Simulation summary

formula & space group & system & method & remark & result \\
\hline
MnRhO$_4$ & No. 4 & - & rVV10 & - & E$_f$ -1.3 eV per atom \\
TiSnPtTe$_6$ & No. 8 & -1.2% biaxial strain in the (010) plane & r²SCAN+rVV10 & - & mean atomic volume 29 Å3/atom \\
Ti$_5$Ni$_3$ & No. 123 & - & MEAM (force field) & - & stiffness matrix element C44 80.56 GPa; Poisson's ratio (Hill) 0.307; v$_L$ (polycrystal) 5.854 km/s; transverse elastic wave velocity in the polycrystal 3.090 km/s; Debye characteristic temperature from elastic data 424.9 K \\
Ir4Zn3Si & I4/mmm & - & r²SCAN & - & stiffness matrix element C33 359.9 GPa; stiffness matrix element C44 115.3 GPa; Poisson's ratio (Hill) 0.308; v$_L$ (polycrystal) 5.051 km/s; transverse elastic wave velocity in the polycrystal 2.661 km/s; Debye characteristic temperature from elastic data 374.2 K \\
Cd$_5$Hg$_2$Se$_7$ & No. 160 & - & Stillinger-Weber (force field) & - & mean atomic volume 28 Å3/atom \\
Bi$_3$InS$_6$ & No. 166 & R-3m order with 0% unlike pairs & r²SCAN+D3(BJ) & - & mass per unit volume 6.180 g cm⁻³; mean NN distance 2.724 Å; a-axis lattice constant 3.952 Å; cell length c 111.3 Å \\
Rb2SBr4 & I4/mmm & - & r²SCAN & - & G$_{VRH}$ 6.40 GPa; E$_{Hill}$ 16.06 GPa; stiffness matrix element C11 19.90 GPa; stiffness matrix element C12 5.70 GPa; stiffness matrix element C13 7.01 GPa \\
C$_4$Cl$_3$CoO$_4$Ge & No. 146 & at 1.5 GPa & HSE06+D3(BJ) & - & lowest Γ-point phonon frequency excluding acoustic modes (imaginary reported as negative) 69.70 cm^-1 \\
Pb$_4$SnSe$_2$Te$_3$ & No. 166 & +2.25% biaxial strain in the (0001) plane, other dimensions held & GGA-PBEsol & doubtful: the gap is so narrow that the bands may be inverted & conduction-band effective mass 0.14 m_0 \\
HfCo$_4$Ga$_3$ & No. 139 & - & rSCAN & - & calculated band gap 0.0 eV \\
TaNiCo$_4$ & No. 216 & - & mBEEF & - & electronic density of states near the Fermi level (within about 0.2 eV) 1.089 states/eV per atom; spin polarization ratio near the Fermi energy -59.26 %; largest local spin magnetic moment μ$_{spin}$ 1.531 Bohr magnetons \\
SnMn$_2$F$_6$ & No. 162 & - & GGA-PBEsol & - & mean atomic volume 15 Å3/atom \\